CaMg2Sb2 in P-3m1, (10-11) surface, 10.6 Å film by PBE+D3 → calculated minimum direct band gap 1.133 eV